Computed values

Compound & Space group & Functional & IPA birefringence Δn(0) in the static limit & Independent-particle refractive index in the long-wavelength limit \\
\hline
TiCdCs$_{2}$Se$_{4}$ & Fddd & r2SCAN with independent particles and HSE06's gap, at long wavelengths & 0.102 & 2.09 \\
MgCs$_{2}$I$_{2}$Cl$_{2}$ & I4/mmm & r2SCAN+rVV10 with independent particles and G0W0's gap, at long wavelengths & 0.025 & 1.71 \\